DFT results

Task: estimate the LAK on r2SCAN geometries result for an H atom (neighbours Ga at 1.68 Å (which has 4 O), Ga at 1.89 Å (4 O); nearest O at 2.56 and 2.60 Å) at an O vacancy holding one H (charge 0; as H on metal; the missing O was bonded to 2 In and 1 Ga; nearest metals Ga at 1.6 Å, In at 1.7 Å, Ga at 3.3 Å, In at 3.4 Å and Zn at 3.5 Å) in amorphous indium gallium zinc oxide with an atomic ratio of In:Ga:Zn = 2:1:2 (remark: not checked against measurements; a learned potential made the glass; it may ionize in a larger cell; this form is never the stable one in HSE06).
Answer: isotropic hyperfine constant A_iso of ¹H 93 MHz, principal ¹H hyperfine coupling constant of least magnitude 89.0 MHz, A_mid(¹H) (hyperfine principal value of intermediate magnitude) 89.0 MHz and A_max(¹H) (hyperfine principal value of largest magnitude) 99.0 MHz

Task: estimate the LAK on r2SCAN geometries result for an H atom (neighbours Zn at 1.72 Å (which has 3 O), Zn at 1.73 Å (3 O); nearest O at 2.54 and 2.77 Å) at an O vacancy holding one H (charge 0; as H on metal; the missing O was bonded to 1 In, 1 Ga and 2 Zn; nearest metals Ga at 1.8 Å, Zn at 1.9 Å, Zn at 2.2 Å, In at 2.4 Å and Zn at 3.4 Å) in InGaZnO4 quenched into the amorphous state at 270 K ps⁻¹ (remark: not checked against measurements; a learned potential made the glass; it may ionize in a larger cell; this form is never the stable one in HSE06).
Answer: isotropic hyperfine constant A_iso of ¹H 103 MHz, principal ¹H hyperfine coupling constant of least magnitude 99.0 MHz, A_mid(¹H) (hyperfine principal value of intermediate magnitude) 101 MHz and A_max(¹H) (hyperfine principal value of largest magnitude) 110 MHz